First-principles data

HSE06+rVV10 on r2SCAN+rVV10 geometries run on Al single atom + 2 V_S (adjacent, both top layer) in free-standing 1H-MoS2 monolayer, adsorbed from above, 79-atom sheet supercell finished: highest occupied eigenvalue aligned to the electrostatic vacuum potential on the atom's side = -5.59 eV, LUMO energy relative to the vacuum level on the atom's side = -4.79 eV
ωB97M-V//ωB97X-D3(BJ) run on gas-phase dissociative ionization e⁻ + MoCp(allyl) → Mo(allyl)⁺ + Cp + 2 e⁻ (remark: not checked against measurements; a ground state's spin is unsure) finished: thermochemical onset at 0 K = 10.29 eV
PBEsol ΔSCF on r2SCAN+rVV10 geometries run on (0001)-oriented β-Si3N4 with surface concentrations of 6.0 × 10¹⁴ NH2/cm² and 6.0 × 10¹⁴ NH/cm², Cl atom (in Cl2Hf; bonded to Hf; one of 2 alike) of the adsorbed product of the step N-H* + N-HfCl3* → (N)2HfCl2* + HCl (earlier: HfCl4 binds at N-H and loses Cl as HCl), surface coverage 0.67 nm⁻² (remark: its lab check passed, but had no case like this; the product may have lower forms) finished: EB(Cl 2p3/2) (adsorbate-free surface E_vac = 0, calibrated to one experimental line) = 202.20 eV
DFT-r2SCAN run on substitutional nitrogen impurity (N_O) in amorphous In-Ga-Zn-O of composition In:Ga:Zn = 2:1:3, 4-fold O site, pre-defect distances 1.94/1.97 Å to Zn and 2.12/2.27 Å to In (remark: a learned potential made the glass; not checked against measurements, and a related check on crystals missed; one site in one model) finished: reaction energy Er for occupying the vacant O site from ½N2 (charge state going from 0 to -1, electron chemical potential at the CBM, negative if downhill) = 0.77 eV, reaction energy Er for occupying the vacant O site from ½N2 (charge state going from +2 to -1, electron chemical potential at the CBM, negative if downhill) = 1.54 eV
ωB97M-V/C-PCM//B3LYP-D4 run on aqueous cleavage of the Hf-N bond of Hf(NH2)3-NHHf(NH2)3 (a cluster model of a nitrogen-rich nitride of Hf) by HF with H3O⁺, 3 extra explicit H2O, [preassociated etchant] = 1 M, via initial coordination of the entering group to the metal (remark: this method missed its lab check; the metal has fewer neighbors than in many solids, so may react far more easily than its film; the metal may hold too few waters; ωB97M-V's barriers on metals are below measured ones; forms with a further bridge, which can be much lower, were left out) finished: Gibbs free energy barrier at 25 °C (largest rise from the reactants or any preceding minimum) = 37.8 kJ/mol, log10 of the pseudo-first-order Eyring rate constant per bond in s⁻¹ at 25 °C and 1 mol/L preassociated etchant = 6.2
r2SCAN+rVV10//rev-vdW-DF2 run on H2* + Br* → HBr* + H* step on the Si-terminated (110) facet of Mo3Si (remark: not checked against measurements) finished: surface reaction energy ΔE, each adsorbate in its own cell = 1.19 eV
DFT-r2SCAN run on Si3≡Si• dangling bond near the Al2O3/Si(001) interface, 0.9 Å into the Si from interface 1, the upper (001) face of Si against Al2O3, total charge 0, reaction: Si• + NH3 → Si-NH2 + H (remark: one path at one site in one model; the bonds that change differ from those named; the released atom ends up bonded, not free; not checked against measurements) finished: forward reaction barrier = 1.73 eV
DFT-PBEsol run on wurtzite ZnO with Mg on 50% of the cation sites, stress-free, one quasi-random Zn24Mg24O48 cell, uniform polarization reversal through the layered hexagonal structure (remark: not checked against measurements) finished: energy barrier to polarisation reversal, ΔEb = 35.4 meV per formula unit, energy difference between the reversed and initial states at fixed dopant positions = 0.0 meV per formula unit
transition-state theory on rev-vdW-DF2//r2SCAN+rVV10 run on bare Pt(111), reaction Ru(tmm)(CO)3 → Ru(tmm)(CO)2* + CO* (Ru(tmm)(CO)3 = tricarbonyl(trimethylenemethane)ruthenium) at a full inhibitor layer of trimethoxy(propyl)silane (bound by Si(nPr)(OMe)3 → SiC6H15O3* + ½ H2; 1.8 per nm²), 1.67 nm² cell, gas at 10 Pa (remark: not checked against measurements; from a constrained structure, not a true saddle; the inhibitors move aside, over an unknown barrier; the product can fall back, so it assumes a further step that takes 1 s; the top may be a constrained point on the way into the layer; with estimated vibrations) finished: log10(net TOF / s⁻¹) at 150 °C, without competing reactions = -9.4, log10(net TOF / s⁻¹) at 250 °C, without competing reactions = -10.2, log10(net TOF / s⁻¹) at 350 °C, without competing reactions = -10.7
DD-PBE0 on HSE06 geometries run on diamond cubic Si in Fd-3m, Al on Si's site next to N on Si's site, charge -1, spin 1/2, about Cs symmetry, nucleus: N with 2 Si at 1.79 Å and 1 Al at 1.95 Å, part of the defect, 3.03 Å from the atom with the most spin finished: isotropic part of the nitrogen-14 hyperfine tensor = 37.3 MHz, ¹⁴N dipolar HFCC A_dip (A∥ = A_iso + 2A_dip) = 2.68 MHz, ¹⁴N NQCC = -1.91 MHz, Voronoi spin population of the atom = 0.081 electrons
HSE06 on r2SCAN geometries run on a-GaZnO (Ga:Zn = 2:1), O atom (bonded to 2 Ga and 1 Zn; 3.47 Å from the defect) at an O vacancy holding one H (charge +1; as H on metal; the missing O was bonded to 2 Ga and 1 Zn; nearest metals Ga at 1.8 Å, Zn at 2.2 Å, Ga at 2.8 Å, Ga at 3.1 Å and Ga at 3.3 Å) (remark: such values missed their lab check; a learned potential made the glass; the sign means little, as η is near 1) finished: nuclear quadrupole coupling constant C_Q of ¹⁷O = -4.61 MHz
ωB97X-D3(BJ) run on gaseous RuBr4⁺, doublet, cation of: ruthenium tetrabromide finished: E_ZPE = 0.107 eV, ω_min (harmonic) = 59 cm-1, harmonic wavenumber of the highest-frequency mode = 383 cm-1
r2SCAN molecular dynamics run on initially bare TiN(100), then modified (N replaced by 2 O: 8.4 per nm²), recoil ejection of O from the surface, individual trajectory of oxygen recoiling perpendicularly outward from the very top of the slab, initial kinetic energy 11.01 eV, 2 O–Ti bonds to the surface, 0 K, 0.71 nm² cell finished: rise in potential energy 57.23 fs into the simulation = 9.29 eV
PBE0-D3(BJ)/SMD//B3LYP-D4 run on Ge–H bond scission by HF2⁻(aq) in the Ge(GeH3)(OH)2-H cluster model of germanium, 3 extra explicit H2O, [etchant] = 1 M, associative pathway (remark: this method missed its lab check) finished: G(reactant complex) − G(separated reactants) at 25 °C = 18.6 kJ/mol, ΔG of TS1 for Ge-F bond formation at 25 °C with respect to the separate reactants = 52.1 kJ/mol, free energy of the adduct intermediate relative to the isolated reactants at 25 °C = 48.2 kJ/mol, Gibbs free energy ΔG at 25 °C of the second transition state, in which the Ge–H bond breaks and hydrogen is transferred, referenced to infinitely separated reactants = 109.8 kJ/mol, Gibbs free energy of the product complex relative to the separated reactants at 25 °C = 2.7 kJ/mol
rev-vdW-DF2 run on the reaction BCl* → B* + Cl* on Ir(111) finished: length of the breaking B-Cl bond in the transition state = 2.69 angstrom, modulus of the imaginary harmonic frequency of the transition structure on a rigid slab = 97 cm-1, Bader charge on the adsorbate in the transition state (net) = 0.10 e, zero-point energy contribution to the forward activation barrier = -0.01 eV
B3LYP-D4/C-PCM run on second transition state in the aqueous cleavage of the Si-N bond of Si(OSiH3)3-NHSiH3 (a cluster model of silicon oxynitride) by water, 3 further explicit waters, in pure water, associative path; at this point: H transfer finished: Si–N(leaving group) distance = 1.723 angstrom, magnitude of the imaginary vibrational frequency = 353 cm-1